Nb5MoC3N3 (space group P3m1), biaxially strained by +1.5% in the (0001) plane; r²SCAN; average volume per atom: 11.0 Å³ per atom